Simulation summary

We ran HSE06 on AgBSSe (Cc, no. 9) (remark: doubtful: it relaxed to a cell whose proportions differ from the given one's by over 8%) and found that its calculated E_gap is 2.79 eV.

When Ge₂Pb₃Sn (Imm2, no. 44) is calculated with HSE06, the calculated E_gap is 0.00 eV.